W transport along the coincidence interface of Cu(111) with β-Si$_{3}$N$_{4}$(0001), 9:1 lattice match, 0° rotation, strains of -0.3% and -0.3% in Si$_{3}$N$_{4}$ / r2SCAN (remark: this method missed its lab check; an idealized interface) / Q along [$\bar{1}$01] (formation + migration): 2.03 eV / Q along [1$\bar{2}$1] (formation + migration): 2.03 eV
freestanding 1L h-BN, recoil ejection of N from the surface, PKA: outermost N with 3 N–B bonds to the surface, direction: outward normal, cell: 4.06 nm², temperature: 0 K / r2SCAN (remark: on a coarse k-mesh that may miss the band edges) / computed slab E$_{g}$ before the momentum kick: 5.43 eV
atomic I adsorbed on Al-terminated γ-TiAl(110) precovered with 7.3 I per nm², 1.37 nm² cell / RPBE//rev-vdW-DF2 (remark: the same calculation in rev-vdW-DF2 missed its lab check on clean surfaces; the surface itself rearranges; the layer has a lower arrangement that the search missed; the search may have missed a lower arrangement of the layer; may include a further rebuilding of the surface) / E$_{ads}$ (negative if bound): -1.07 eV
wurtzite GaN (P63mc), Be on Ga's site next to Mn on Ga's site, charge -1, spin 2, about Cs symmetry / HSE06 / total spin population on the Be atoms: 0.01 electrons / total spin population on the Ga atoms: 0.09 electrons / total spin population on the Mn atoms: 3.85 electrons / total spin population on the N atoms: 0.05 electrons
W(CH$_{3}$)$_{6}$ on Si-terminated tetragonal WSi$_{2}$(112) at an initial Si adatom coverage of 14.5 × 10¹⁴ cm⁻², periodic surface cell of 1.24 square nanometres / r²SCAN+rVV10//rev-vdW-DF2 (remark: the same calculation in rev-vdW-DF2 missed its lab check on clean surfaces; an adsorbed state may be short-lived; the search may have missed a lower arrangement of the layer) / E$_{ads}$ (negative if bound): -0.68 eV
hydroxyl-terminated hexagonal La$_{2}$O$_{3}$(0001) with a surface OH density of 10.0 nm⁻², reaction O-La(iPrCp)2* + H2O → O-La(iPrCp)(OH)* + iPrCpH (co-reactant's ligand exchange; following O-H* + La(iPrCp)3 → O-La(iPrCp)2* + iPrCpH; the grafted La is bonded to one O and two OH of the surface), 1.20 nm² simulation cell / transition-state theory on ωB97M-V//r²SCAN+rVV10 (remark: r2SCAN+rVV10 missed its lab check on barriers; the barrier may be largely the molecule's release from another site; the products lie above the transition state) / log rate (base 10, s⁻¹ per free site) with the gas at 1 Torr as the initial state, at 100 °C: 0.0 / log rate (base 10, s⁻¹ per free site) with the gas at 1 Torr as the initial state, at 200 °C: 0.5 / log rate (base 10, s⁻¹ per free site) with the gas at 1 Torr as the initial state, at 300 °C: 0.9 / log rate (base 10, s⁻¹ per free site) with the gas at 1 Torr as the initial state, at 400 °C: 1.1 / log10(k/s⁻¹) from the adsorbed state at 100 °C: 1.3 / log10(k/s⁻¹) from the adsorbed state at 200 °C: 3.7
amorphous multicomponent oxide with In, Ga and Zn cations in a mole ratio of 5:1:3, O atom (bonded to 3 In and 1 Zn at 1.97 to 2.25 Å), defect-free quenched configuration #5 / r2SCAN (remark: such values missed their lab check; a learned potential made the glass) / C_Q(¹⁷O): -1.93 MHz / electric field gradient asymmetry parameter: 0.87
tellurium-doped Si$_{3}$Ge (P-4m2) containing 3.8×10²⁰ cm⁻³ of substitutional Te_Ge (3.12% of that sublattice), neutral dopants arranged periodically in an ordered alloy, fixed undoped r2SCAN cell, without spin-orbit interaction / HSE06 on r²SCAN geometries (remark: this method missed its lab check) / m*$_{opt}$ ∥ c (undoped host, rigid bands, same n): 0.414 m₀ / optical effective mass for E ⊥ c (pure host, rigid bands, equal electron count): 0.443 m₀